First-principles data

t-Hf0.5Zr0.5O2 (101) slab in vacuum (P42/nmc, 3 cation layers), indexing cell 3.6 × 3.6 × 5.2 Å, Hf–Zr alternating-plane order, in-plane strain relaxed, as-cut areas, bare faces | HSE06 on r2SCAN+rVV10 geometries (remark: not checked against measurements) | surface energy σ (mean of both faces): 0.9 J m⁻²
a free-standing (01-11) film of 6 cation layers cut from hexagonal (P-3m1) La2O3, indexed on a 3.9 × 3.9 × 6.1 Å cell, 2×1 cell, with 3 HF taken up on each face per 55 Å² cell | LDA on r2SCAN+rVV10 geometries (remark: not checked against measurements) | surface energy σ (mean of both faces, relative to the crystal and free HF at 0 K): -1.0 J m⁻² | energy with respect to hexagonal bulk (P-3m1) and isolated HF molecules at 0 K: -295.2 meV per cation | integral adsorption energy per HF, starting from the uncovered film (negative for exothermic uptake): -2.154 eV
a free-standing (10-10) film of 12 cation layers cut from α (corundum, R-3c) Al2O3, indexed on a 4.8 × 4.8 × 13.0 Å cell, with 2 × (O replaced by 2 Cl) on each face per 62 Å² cell | r2SCAN on r2SCAN+rVV10 geometries (remark: not checked against measurements) | surface energy σ (mean of both faces, relative to the crystal and free HCl and H2O at 0 K): 1.5 J m⁻² | energy referenced to the bulk α phase (corundum structure, space group R-3c) and free HCl and H2O molecules at 0 K: 241.0 meV per cation | E_sub per substitution of 2 Cl for one O on the pristine slab, using HCl and producing H2O (negative when energetically favoured): -1.720 eV | absolute electrostatic potential energy difference between the vacuum regions on either side of the slab: 0.00 eV